Relaxed structures from a DFT study of Y in place of Ti at the head-to-tail 90° domain wall on (101) in tetragonal PbTiO3

They can include metastable forms and reference structures, such as a clean host or a free molecule. Learned potentials proposed many of the starting structures, and made any amorphous part.

The defect with the wall at one place (O156Pb52Ti51Y, charge -1), relaxed in r2SCAN+rVV10:
260
Lattice="5.7218 7.7498 0 -5.7218 7.7498 0 2.3966 -0.0001 37.0891" pbc="T T T"
O 1.08 1.939 0.381
O -1.765 5.814 0.435
O 1.08 5.814 0.382
O 3.956 5.814 0.434
O -1.766 9.689 0.435
O 1.08 9.689 0.381
O 3.956 9.688 0.435
O 1.08 13.563 0.381
O -0.312 3.876 1.799
O -0.311 7.751 1.799
O 5.41 7.751 1.799
O -0.312 11.626 1.799
Ti -0.498 1.939 2.056
Ti -0.497 5.814 2.055
Ti -0.498 9.689 2.056
Ti -0.498 13.563 2.055
Pb 2.263 3.876 2.184
Pb -3.459 7.751 2.184
Pb 2.263 7.751 2.184
Pb 2.263 11.626 2.184
O 1.045 1.938 3.228
O -1.821 5.814 3.245
O 1.045 5.814 3.228
O 3.901 5.814 3.244
O -1.821 9.688 3.245
O 1.045 9.689 3.228
O 3.901 9.689 3.245
O 1.044 13.563 3.228
O 2.37 3.876 4.639
O -3.351 7.751 4.639
O 2.37 7.751 4.639
O 2.371 11.626 4.639
Ti -3.591 5.814 4.911
Ti 2.131 5.814 4.91
Ti -3.59 9.688 4.911
Ti 2.131 9.689 4.911
Pb -0.845 3.876 5.026
Pb -0.845 7.751 5.026
Pb 4.877 7.751 5.026
Pb -0.845 11.625 5.026
O 0.818 1.938 6.084
O -2.032 5.814 6.077
O 0.818 5.813 6.083
O 3.691 5.814 6.075
O -2.032 9.688 6.077
O 0.818 9.689 6.084
O 3.69 9.689 6.077
O 0.818 13.563 6.085
O -0.719 3.876 7.494
O -0.719 7.751 7.494
O 5.001 7.751 7.494
O -0.721 11.626 7.494
Ti -0.965 5.813 7.764
Ti 4.756 5.813 7.764
Ti -0.965 9.688 7.765
Ti 4.757 9.689 7.765
Pb 1.782 3.874 7.89
Pb -3.941 7.75 7.893
Pb 1.782 7.753 7.89
Pb 1.781 11.626 7.893
O 0.598 1.937 8.928
O -2.276 5.813 8.939
O 0.6 5.813 8.923
O 3.44 5.813 8.931
O -2.277 9.685 8.938
O 0.598 9.69 8.928
O 3.444 9.692 8.938
O 0.596 13.563 8.931
O 1.902 3.873 10.346
O 1.902 7.753 10.346
O -3.822 7.749 10.35
O 1.9 11.627 10.35
Ti 1.657 1.937 10.627
Ti 1.662 5.813 10.617
Ti 1.657 9.689 10.627
Ti 1.653 13.563 10.627
Pb 4.406 7.755 10.749
Pb -1.316 11.621 10.749
Pb -1.318 3.876 10.751
Pb -1.318 7.75 10.751
O 0.339 1.941 11.793
O -2.506 5.813 11.787
O 0.346 5.813 11.785
O 3.228 5.813 11.764
O -2.507 9.687 11.787
O 0.339 9.686 11.793
O 3.215 9.689 11.787
O 0.34 13.563 11.797
O -1.202 3.876 13.206
O -1.202 7.75 13.206
O 4.522 7.754 13.2
O -1.2 11.621 13.2
Ti -1.452 5.813 13.484
Ti 4.29 5.813 13.47
Ti -1.434 9.682 13.487
Ti 4.288 9.693 13.487
Pb 1.313 3.875 13.603
Pb -4.419 7.751 13.633
Pb 1.313 7.751 13.602
Pb 1.303 11.624 13.633
O 0.115 1.927 14.648
O 0.113 5.813 14.621
O 2.948 5.813 14.595
O 0.115 9.699 14.648
O -2.758 5.813 14.665
O -2.746 9.685 14.666
O 2.976 9.691 14.665
O 0.112 13.563 14.654
O 1.432 3.866 16.034
O 1.431 7.76 16.034
O -4.309 7.748 16.076
O 1.413 11.626 16.076
Ti 1.163 5.813 16.32
Ti 1.198 1.949 16.363
Pb 3.929 7.797 16.443
Ti 1.198 9.677 16.363
Pb -1.793 11.577 16.443
Ti 1.195 13.562 16.363
Pb -1.789 3.881 16.499
Pb -1.789 7.744 16.499
O 2.721 5.813 17.351
O -0.105 2.022 17.531
O -2.987 5.812 17.546
O -0.129 5.813 17.534
O -0.105 9.603 17.53
O -2.982 9.651 17.538
O 2.739 9.723 17.539
O -0.11 13.562 17.534
O 4.166 7.929 18.888
O -1.556 11.446 18.888
O -1.652 7.732 18.961
O 4.07 11.643 18.961
Y 3.869 5.812 19.22
Ti -1.882 5.812 19.26
Ti -1.876 9.655 19.271
Ti 3.845 9.72 19.271
Pb 0.825 3.89 19.403
Pb 0.825 7.734 19.404
Pb 6.632 7.801 19.387
Pb 0.91 11.574 19.388
O -0.385 5.812 20.428
O -0.314 9.648 20.429
O 5.408 9.727 20.429
O 2.512 1.964 20.476
O 2.512 9.661 20.476
O -0.093 13.562 20.501
O 2.572 13.562 20.497
O 2.302 5.815 20.65
O 0.958 3.865 21.914
O 0.955 7.761 21.915
O 6.792 7.773 21.875
O 1.07 11.602 21.874
Ti 1.03 1.946 22.119
Ti 1.116 5.812 22.097
Ti 1.03 9.679 22.119
Ti 1 13.562 22.096
Pb -1.83 7.667 22.221
Pb 3.89 11.708 22.221
Pb 3.882 3.801 22.274
Pb 3.881 7.823 22.274
O 2.458 1.994 23.285
O -0.488 5.812 23.302
O 5.311 5.812 23.318
O 2.458 9.631 23.285
O 5.292 9.639 23.307
O -0.431 9.737 23.307
O 2.483 13.562 23.288
O 2.429 5.813 23.377
O 3.912 3.882 24.695
O 3.912 7.744 24.695
O -1.812 7.765 24.699
O 3.91 11.61 24.699
Ti -1.57 5.812 24.911
Ti 4.133 5.813 24.948
Pb 1.382 3.887 25.046
Pb 1.382 7.739 25.046
Pb 7.113 7.73 25.04
Ti -1.585 9.679 24.954
Ti 4.137 9.696 24.953
Pb 1.391 11.645 25.04
O 2.583 1.948 26.128
O -0.272 5.813 26.131
O 5.451 5.813 26.14
O -0.274 9.686 26.144
O 2.583 9.678 26.128
O 5.447 9.689 26.143
O 2.569 13.563 26.116
O 2.595 5.813 26.153
O 6.982 7.752 27.539
O 1.26 11.624 27.539
O 1.257 3.877 27.553
O 1.257 7.749 27.553
Ti 1.517 1.939 27.787
Ti 1.521 5.813 27.798
Ti 1.517 9.687 27.787
Ti 1.519 13.563 27.781
Pb 4.501 3.875 27.899
Pb -1.222 7.743 27.896
Pb 4.501 7.75 27.899
Pb 4.5 11.633 27.896
O 2.818 1.937 28.981
O -0.059 5.813 28.97
O 2.818 5.813 28.995
O 5.667 5.813 28.967
O -0.055 9.69 28.969
O 2.817 9.689 28.981
O 5.666 9.686 28.969
O 2.82 13.563 28.975
O 4.358 3.875 30.392
O -1.364 7.75 30.391
O 4.357 7.751 30.392
O 4.357 11.626 30.391
Ti -1.106 5.813 30.641
Ti 4.616 5.813 30.638
Ti -1.105 9.687 30.638
Ti 4.617 9.689 30.638
Pb 1.879 3.875 30.747
Pb 1.879 7.752 30.747
Pb 7.599 7.751 30.745
Pb 1.877 11.626 30.745
O 3.043 1.938 31.813
O 0.201 5.813 31.826
O 3.044 5.813 31.817
O 5.923 5.813 31.824
O 0.201 9.688 31.825
O 3.042 9.689 31.813
O 5.922 9.688 31.825
O 3.042 13.563 31.812
O 1.736 3.876 33.237
O 1.736 7.751 33.237
O 7.457 7.751 33.234
O 1.735 11.626 33.234
Ti 1.978 1.938 33.487
Ti 1.979 5.813 33.488
Ti 1.978 9.689 33.487
Ti 1.977 13.563 33.487
Pb 4.965 3.876 33.592
Pb -0.756 7.751 33.593
Pb 4.965 7.751 33.592
Pb 4.966 11.626 33.593
O 3.294 1.938 34.674
O 0.413 5.813 34.656
O 3.294 5.813 34.676
O 6.135 5.813 34.654
O 0.413 9.689 34.655
O 3.294 9.689 34.674
O 6.135 9.688 34.655
O 3.294 13.563 34.674
O 4.814 3.876 36.062
O -0.907 7.751 36.062
O 4.814 7.751 36.062
O 4.815 11.626 36.062
Ti -0.737 5.813 36.333
Ti 4.984 5.814 36.333
Ti -0.737 9.689 36.333
Ti 4.985 9.688 36.333
Pb 2.236 3.876 36.416
Pb 2.236 7.751 36.416
Pb 7.958 7.751 36.417
Pb 2.236 11.626 36.417

The defect with the wall at one place (O156Pb52Ti51Y, charge -1), relaxed in r2SCAN+rVV10:
260
Lattice="5.7218 7.7498 0 -5.7218 7.7498 0 2.1353 -0.0001 37.0891" pbc="T T T"
O 1.106 1.938 0.377
O -1.74 5.813 0.43
O 1.106 5.813 0.377
O 3.982 5.813 0.429
O -1.74 9.688 0.43
O 1.106 9.688 0.377
O 3.982 9.688 0.43
O 1.106 13.563 0.377
O -0.287 3.876 1.795
O -0.287 7.751 1.795
O 5.434 7.751 1.795
O -0.288 11.626 1.795
Ti -0.478 1.938 2.049
Ti -0.478 5.813 2.049
Ti -0.478 9.688 2.049
Ti -0.479 13.563 2.049
Pb 2.281 3.876 2.178
Pb -3.441 7.75 2.178
Pb 2.281 7.751 2.178
Pb 2.281 11.626 2.178
O 1.065 1.938 3.223
O -1.799 5.813 3.24
O 1.065 5.813 3.222
O 3.922 5.813 3.239
O -1.799 9.688 3.24
O 1.065 9.689 3.223
O 3.923 9.688 3.24
O 1.065 13.563 3.223
O 2.384 3.876 4.636
O -3.338 7.75 4.637
O 2.384 7.751 4.636
O 2.384 11.626 4.637
Ti -3.583 5.813 4.907
Ti 2.139 5.813 4.906
Ti -3.583 9.688 4.907
Ti 2.139 9.689 4.907
Pb -0.839 3.876 5.021
Pb -0.839 7.751 5.021
Pb 4.883 7.751 5.021
Pb -0.839 11.625 5.021
O 0.827 1.938 6.081
O -2.024 5.813 6.073
O 0.827 5.813 6.08
O 3.699 5.813 6.071
O -2.024 9.688 6.073
O 0.827 9.689 6.081
O 3.698 9.688 6.073
O 0.827 13.563 6.082
O -0.719 3.876 7.494
O -0.719 7.751 7.494
O 5.001 7.751 7.494
O -0.721 11.626 7.494
Ti -0.971 1.939 7.763
Ti -0.971 5.813 7.762
Ti -0.971 9.688 7.763
Ti -0.972 13.563 7.762
Pb 1.775 3.874 7.888
Pb -3.948 7.75 7.891
Pb 1.775 7.753 7.888
Pb 1.774 11.626 7.891
O 0.592 1.937 8.927
O -2.281 5.813 8.937
O 0.594 5.813 8.922
O 3.435 5.813 8.93
O -2.282 9.685 8.937
O 0.592 9.69 8.927
O 3.44 9.692 8.937
O 0.59 13.563 8.93
O 1.889 3.873 10.347
O 1.889 7.754 10.347
O -3.835 7.749 10.351
O 1.887 11.627 10.351
Ti 1.639 1.937 10.627
Ti 1.642 5.813 10.617
Ti 1.638 9.69 10.627
Ti 1.634 13.563 10.627
Pb 4.386 7.755 10.749
Pb -1.336 11.621 10.749
Pb -1.337 3.876 10.75
Pb -1.337 7.751 10.75
O 0.322 1.94 11.794
O -2.523 5.813 11.786
O 0.328 5.814 11.787
O 3.21 5.813 11.764
O -2.524 9.687 11.787
O 0.322 9.687 11.794
O 3.198 9.69 11.787
O 0.323 13.563 11.799
O -1.227 3.876 13.209
O -1.227 7.75 13.209
O 4.496 7.755 13.204
O -1.226 11.622 13.204
Ti -1.482 5.813 13.483
Ti 4.257 5.813 13.471
Ti -1.466 9.683 13.489
Ti 4.256 9.693 13.489
Pb 1.282 3.874 13.604
Pb -4.451 7.75 13.635
Pb 1.282 7.752 13.604
Pb 1.271 11.626 13.635
O 0.082 5.813 14.624
O 2.916 5.813 14.596
O 0.084 1.927 14.652
O -2.787 5.813 14.664
O -2.779 9.683 14.665
O 0.083 9.7 14.652
O 2.943 9.693 14.665
O 0.077 13.563 14.661
O 1.395 3.865 16.04
O 1.394 7.761 16.04
O -4.345 7.747 16.081
O 1.376 11.629 16.081
Ti 1.12 5.813 16.322
Ti 1.155 1.949 16.363
Pb 3.891 7.787 16.449
Ti 1.155 9.677 16.363
Pb -1.83 11.589 16.449
Ti 1.148 13.563 16.37
Pb -1.829 3.886 16.494
Pb -1.829 7.74 16.494
O 2.683 5.814 17.348
O -0.142 2.016 17.536
O -3.025 5.813 17.545
O -0.167 5.813 17.535
O -3.017 9.65 17.536
O -0.142 9.609 17.536
O 2.704 9.726 17.536
O -0.155 13.563 17.544
O 4.119 7.923 18.898
O -1.603 11.453 18.898
O -1.682 3.896 18.963
O -1.683 7.73 18.963
Y 3.77 5.813 19.246
Ti -1.936 5.813 19.256
Ti -1.938 9.653 19.251
Ti 3.784 9.722 19.251
Pb 0.765 3.883 19.414
Pb 0.765 7.742 19.414
Pb 6.561 7.789 19.393
Pb 0.839 11.586 19.393
O 2.471 1.95 20.45
O -0.432 5.813 20.447
O -0.358 9.65 20.446
O 2.471 9.676 20.45
O 5.364 9.725 20.446
O -0.176 13.563 20.502
O 2.513 13.562 20.472
O 2.223 5.814 20.692
O 0.908 3.853 21.924
O 0.907 7.772 21.924
O 6.716 7.763 21.883
O 0.994 11.612 21.883
Ti 0.771 1.926 22.144
Ti 0.869 5.813 22.098
Ti 0.771 9.699 22.144
Ti 0.778 13.563 22.14
Pb -2.171 7.705 22.215
Pb 3.551 11.671 22.215
Pb 3.491 3.829 22.251
Pb 3.491 7.796 22.251
O 2.306 1.968 23.279
O -0.617 5.813 23.337
O 5.145 5.813 23.349
O 5.137 9.647 23.341
O -0.585 9.728 23.341
O 2.306 9.658 23.279
O 2.333 13.562 23.286
O 2.259 5.812 23.376
O 3.687 3.881 24.704
O 3.687 7.744 24.704
O -2.028 7.763 24.706
O 3.694 11.612 24.706
Ti -1.814 5.813 24.892
Ti 3.868 5.813 24.946
Ti -1.858 9.686 24.953
Ti 3.864 9.689 24.953
Pb 1.089 3.892 25.054
Pb 1.089 7.733 25.054
Pb 6.831 7.733 25.065
Pb 1.109 11.643 25.065
O 2.333 1.941 26.13
O -0.513 5.812 26.135
O 5.2 5.812 26.146
O -0.528 9.69 26.146
O 2.333 9.684 26.13
O 5.194 9.684 26.146
O 2.327 13.562 26.119
O 2.344 5.812 26.154
O 1.002 3.876 27.546
O 1.002 7.749 27.546
O 6.727 7.751 27.538
O 1.005 11.624 27.538
Ti 1.254 1.941 27.789
Ti 1.26 5.813 27.794
Ti 1.254 9.684 27.789
Ti 1.265 13.563 27.774
Pb 4.237 3.879 27.89
Pb -1.489 7.743 27.884
Pb 4.237 7.747 27.89
Pb 4.233 11.633 27.884
O 2.56 1.938 28.978
O -0.313 5.813 28.966
O 2.56 5.813 28.991
O 5.414 5.813 28.966
O -0.31 9.689 28.967
O 2.559 9.688 28.978
O 5.411 9.686 28.967
O 2.565 13.562 28.972
O 4.104 3.875 30.39
O -1.618 7.75 30.386
O 4.104 7.751 30.39
O 4.104 11.625 30.387
Ti -1.357 5.813 30.634
Ti 4.368 5.813 30.632
Ti -1.357 9.687 30.633
Ti 4.365 9.689 30.634
Pb 1.628 3.876 30.743
Pb 1.628 7.75 30.743
Pb 7.348 7.75 30.739
Pb 1.626 11.626 30.739
O 2.792 1.937 31.809
O -0.05 5.813 31.82
O 2.794 5.813 31.813
O 5.673 5.813 31.82
O -0.05 9.687 31.82
O 2.792 9.689 31.809
O 5.671 9.689 31.821
O 2.792 13.563 31.808
O 1.492 3.875 33.234
O 1.492 7.751 33.234
O 7.212 7.75 33.231
O 1.491 11.626 33.231
Ti 1.737 1.938 33.483
Ti 1.738 5.813 33.484
Ti 1.737 9.688 33.483
Ti 1.736 13.563 33.483
Pb 4.725 3.876 33.585
Pb -0.997 7.75 33.586
Pb 4.725 7.75 33.585
Pb 4.725 11.626 33.586
O 3.053 1.937 34.669
O 0.172 5.813 34.651
O 3.054 5.813 34.671
O 5.894 5.813 34.65
O 0.172 9.688 34.651
O 3.053 9.689 34.669
O 5.894 9.687 34.651
O 3.053 13.563 34.668
O 4.576 3.875 36.058
O -1.146 7.75 36.058
O 4.576 7.75 36.058
O 4.576 11.625 36.058
Ti -0.971 5.813 36.328
Ti 4.749 5.813 36.328
Ti -0.972 9.688 36.328
Ti 4.75 9.688 36.328
Pb 2.004 3.875 36.41
Pb 2.004 7.751 36.41
Pb 7.726 7.75 36.41
Pb 2.004 11.626 36.41

The defect with the wall at one place (O156Pb52Ti51Y, charge -1), relaxed in r2SCAN+rVV10:
260
Lattice="5.7218 7.7498 0 -5.7218 7.7498 0 2.6089 -0.0001 37.0891" pbc="T T T"
O 1.292 1.938 0.385
O -1.555 5.813 0.438
O 1.292 5.813 0.385
O 4.167 5.813 0.437
O -1.555 9.688 0.438
O 1.291 9.688 0.385
O 4.167 9.688 0.438
O 1.291 13.563 0.385
O -0.101 3.876 1.803
O -0.101 7.751 1.802
O 5.62 7.751 1.802
O -0.102 11.626 1.802
Ti -0.29 1.938 2.057
Ti -0.289 5.813 2.057
Ti -0.289 9.688 2.057
Ti -0.29 13.563 2.057
Pb 2.471 3.876 2.185
Pb -3.251 7.751 2.185
Pb 2.471 7.751 2.185
Pb 2.47 11.626 2.185
O 1.253 1.938 3.231
O -1.611 5.813 3.247
O 1.253 5.813 3.23
O 4.11 5.813 3.246
O -1.612 9.688 3.247
O 1.253 9.689 3.231
O 4.11 9.689 3.247
O 1.253 13.563 3.231
O 2.577 3.875 4.643
O -3.145 7.75 4.643
O 2.577 7.751 4.642
O 2.577 11.626 4.643
Ti -3.386 5.813 4.913
Ti 2.336 5.813 4.912
Ti -3.386 9.688 4.913
Ti 2.336 9.688 4.913
Pb -0.641 3.876 5.027
Pb -0.641 7.751 5.027
Pb 5.081 7.751 5.027
Pb -0.641 11.625 5.027
O 1.023 1.938 6.087
O -1.827 5.813 6.079
O 1.023 5.813 6.085
O 3.896 5.813 6.077
O -1.827 9.688 6.079
O 1.023 9.689 6.087
O 3.895 9.688 6.079
O 1.023 13.563 6.087
O -0.516 3.876 7.497
O -0.516 7.751 7.497
O 5.204 7.751 7.497
O -0.518 11.625 7.497
Ti -0.763 1.939 7.766
Ti -0.763 5.813 7.765
Ti -0.763 9.687 7.766
Ti -0.764 13.563 7.764
Pb 1.983 3.874 7.89
Pb -3.74 7.75 7.893
Pb 1.983 7.752 7.89
Pb 1.982 11.626 7.893
O 0.8 1.937 8.929
O -2.074 5.813 8.94
O 0.802 5.813 8.925
O 3.642 5.813 8.933
O -2.076 9.685 8.94
O 0.8 9.69 8.929
O 3.646 9.691 8.94
O 0.798 13.563 8.931
O 2.103 3.873 10.347
O 2.103 7.753 10.347
O -3.621 7.749 10.351
O 2.101 11.626 10.351
Ti 1.858 1.937 10.626
Ti 1.861 5.813 10.618
Ti 1.858 9.689 10.626
Ti 1.854 13.563 10.626
Pb -1.118 3.877 10.75
Pb -1.118 7.749 10.75
Pb 4.606 7.754 10.748
Pb -1.116 11.622 10.748
O 0.54 1.941 11.793
O -2.304 5.813 11.786
O 0.547 5.813 11.787
O 3.429 5.813 11.765
O -2.305 9.687 11.786
O 0.54 9.685 11.793
O 3.417 9.689 11.786
O 0.54 13.563 11.796
O -1.003 3.877 13.205
O -1.003 7.749 13.205
O 4.722 7.754 13.2
O -1 11.621 13.2
Ti -1.252 5.813 13.484
Ti 4.489 5.813 13.47
Ti -1.234 9.683 13.484
Ti 4.488 9.693 13.484
Pb 1.51 3.875 13.601
Pb -4.221 7.754 13.627
Pb 1.51 7.75 13.601
Pb 1.501 11.622 13.627
O 0.314 1.93 14.647
O 0.311 5.813 14.625
O 3.148 5.813 14.598
O 0.314 9.696 14.647
O 0.313 13.563 14.649
O -2.563 5.813 14.662
O -2.548 9.688 14.662
O 3.174 9.688 14.662
O 1.633 3.868 16.035
O 1.632 7.758 16.035
O -4.109 7.751 16.07
O 1.613 11.624 16.07
Ti 1.371 5.813 16.322
Ti 1.402 1.948 16.363
Pb 4.13 7.802 16.433
Ti 1.402 9.677 16.363
Pb -1.592 11.574 16.433
Ti 1.411 13.563 16.35
Pb -1.584 3.877 16.489
Pb -1.584 7.749 16.489
O 2.923 5.813 17.36
O 0.094 2.025 17.532
O -2.78 5.813 17.533
O 0.08 5.813 17.542
O 0.094 9.6 17.532
O -2.781 9.652 17.529
O 2.941 9.723 17.528
O 0.11 13.562 17.53
O -1.447 3.899 18.941
O -1.447 7.727 18.942
O 4.377 7.936 18.876
O -1.345 11.44 18.876
Ti -1.642 5.813 19.247
Y 4.138 5.813 19.204
Ti -1.622 9.651 19.267
Ti 4.1 9.724 19.267
Pb 1.083 3.904 19.384
Pb 1.083 7.722 19.384
Pb 6.885 7.796 19.376
Pb 1.163 11.579 19.375
O -0.164 5.813 20.409
O -0.105 9.631 20.41
O 5.617 9.745 20.41
O 2.729 1.954 20.475
O 2.729 9.671 20.474
O 0.14 13.563 20.522
O 2.788 13.563 20.487
O 2.535 5.813 20.596
O 1.223 3.87 21.913
O 1.223 7.756 21.913
O 7.029 7.781 21.875
O 1.307 11.594 21.875
Ti 1.478 1.963 22.103
Ti 1.505 5.813 22.122
Ti 1.478 9.662 22.103
Ti 1.435 13.563 22.066
Pb -1.312 3.922 22.223
Pb -1.312 7.704 22.223
Pb 4.458 7.783 22.265
Pb -1.263 11.593 22.265
O 2.794 1.98 23.306
O -0.136 5.813 23.291
O 5.66 5.813 23.304
O 2.794 9.646 23.306
O -0.087 9.719 23.288
O 5.635 9.657 23.289
O 2.799 13.563 23.302
O 2.791 5.813 23.373
O 4.316 3.881 24.701
O 4.316 7.745 24.701
O -1.417 7.761 24.706
O 4.305 11.614 24.706
Ti -1.165 5.813 24.935
Pb 1.821 3.883 25.05
Ti 4.556 5.813 24.957
Pb -3.9 7.732 25.03
Pb 1.821 7.743 25.05
Ti -1.157 9.681 24.955
Ti 4.565 9.695 24.955
Pb 1.822 11.643 25.03
O 2.998 1.95 26.132
O 0.138 5.813 26.136
O 5.868 5.813 26.145
O 0.145 9.683 26.145
O 2.998 9.676 26.133
O 5.867 9.693 26.145
O 2.981 13.563 26.123
O 3.007 5.813 26.155
O 7.4 7.752 27.548
O 1.678 11.624 27.548
O 1.675 3.878 27.561
O 1.675 7.748 27.561
Ti 1.941 1.937 27.789
Ti 1.943 5.813 27.804
Ti 1.941 9.689 27.789
Ti 1.936 13.563 27.79
Pb -0.798 3.88 27.901
Pb -0.798 7.746 27.901
Pb 4.924 7.753 27.904
Pb -0.798 11.623 27.904
O 3.238 1.937 28.987
O 0.361 5.813 28.975
O 3.239 5.813 29.001
O 6.085 5.813 28.972
O 0.363 9.69 28.972
O 3.238 9.689 28.987
O 6.085 9.686 28.972
O 3.237 13.563 28.982
O 4.778 3.875 30.397
O -0.944 7.75 30.397
O 4.778 7.751 30.397
O 4.778 11.626 30.397
Ti -0.684 5.813 30.645
Ti 5.036 5.813 30.643
Ti -0.683 9.687 30.641
Ti 5.039 9.689 30.641
Pb 2.301 3.874 30.749
Pb -3.422 7.751 30.747
Pb 2.301 7.753 30.749
Pb 2.3 11.625 30.747
O 3.465 1.938 31.818
O 0.623 5.813 31.83
O 3.466 5.813 31.822
O 6.344 5.813 31.828
O 0.623 9.688 31.828
O 3.465 9.688 31.818
O 6.345 9.689 31.828
O 3.464 13.563 31.817
O 2.158 3.875 33.242
O 2.158 7.751 33.242
O 7.879 7.75 33.24
O 2.158 11.626 33.24
Ti 2.402 1.938 33.491
Ti 2.402 5.813 33.492
Ti 2.402 9.688 33.491
Ti 2.401 13.563 33.491
Pb -0.332 3.875 33.596
Pb -0.332 7.751 33.596
Pb 5.389 7.751 33.594
Pb -0.332 11.626 33.594
O 3.717 1.938 34.678
O 0.836 5.813 34.659
O 3.717 5.813 34.68
O 6.558 5.813 34.658
O 0.836 9.688 34.659
O 3.717 9.689 34.678
O 6.558 9.688 34.659
O 3.717 13.563 34.678
O 5.237 3.876 36.066
O -0.485 7.751 36.066
O 5.237 7.751 36.066
O 5.237 11.626 36.066
Ti -0.313 5.813 36.336
Ti 5.408 5.813 36.336
Ti -0.313 9.688 36.336
Ti 5.409 9.688 36.336
Pb 2.662 3.876 36.418
Pb -3.06 7.751 36.418
Pb 2.662 7.751 36.418
Pb 2.662 11.626 36.418
